Calculated properties

Task: estimate the r2SCAN+rVV10 result for SiMe3Cl adsorbed on bare α-quartz SiO2(0001), closed by siloxane bridges (coverage 0.70 per nm², intact).
Answer: deformation energy of the surface 0.01 eV, deformation energy of the adsorbate 0.01 eV, interaction energy of the deformed adsorbate and surface -0.36 eV and nonlocal dispersion term of the adsorption energy -0.24 eV

Task: estimate the r2SCAN+rVV10 result for SiMe3Cl adsorbed on hydroxylated monoclinic HfO2(001), with 7.6 bridging OH per nm² (coverage 0.95 per nm², intact) (remark: at best metastable, as a reacted form is lower in r2SCAN+rVV10).
Answer: deformation energy of the surface 0.08 eV, deformation energy of the adsorbate 0.03 eV, interaction energy of the deformed adsorbate and surface -0.77 eV and nonlocal dispersion term of the adsorption energy -0.36 eV

Q: What does r2SCAN+rVV10 give for adsorbed HF on bare amorphous Al2O3 (coverage 0.90 per nm², intact) (remark: one small patch, and a learned potential made the glass; at best metastable, as a reacted form is lower in r2SCAN+rVV10)?
A: The deformation energy of the surface is 0.44 eV, the deformation energy of the adsorbate is 0.20 eV, the interaction energy of the deformed adsorbate and surface is -1.64 eV, the nonlocal dispersion term of the adsorption energy is -0.12 eV, the zero-point energy change on adsorption is 0.07 eV and the highest harmonic wavenumber of the adsorbate is 2388 cm-1.

Q: What does r2SCAN+rVV10 give for hexafluorobutadiene adsorbed on Si(100)-(2×1), with one H on each dimer atom (coverage 0.85 per nm², intact) (remark: at best metastable, as a reacted form is lower in r2SCAN+rVV10)?
A: The deformation energy of the surface is 0.01 eV, the deformation energy of the adsorbate is 0.00 eV, the interaction energy of the deformed adsorbate and surface is -0.33 eV and the nonlocal dispersion term of the adsorption energy is -0.25 eV.